Simulation summary

When O vacancy near the amorphous HfO2/amorphous InGa3Zn2O8 interface (0.7 Å deep in a-InGa3Zn2O8, measured from interface 1) is calculated with DFT-HSE06 (remark: one site in one model; one charge is only metastable; the glass itself may hold the carrier; a nearby site is lower; a lower state of another sort isn't counted; includes a wider rearrangement of the stack; a lower structure may be missing; this method missed its lab check), the transition level above valence band of amorphous InGa3Zn2O8 (+2/+1) is 3.78 eV. We ran HISS on O vacancy near the amorphous Al2O3/amorphous InGa3Zn2O8 interface (z = 2.4 Å into a-InGa3Zn2O8 (z = 0 at interface 1), bonding neighbors: 2 Ga, 2 Zn) (remark: one site in one model; the glass itself may hold the carrier; includes a wider rearrangement of the stack; not converged with the cell's size; a lower structure may be missing; the same calculation in HSE06 missed its lab check) and found that its transition level above valence band of amorphous InGa3Zn2O8 (+2/0) is 3.28 eV.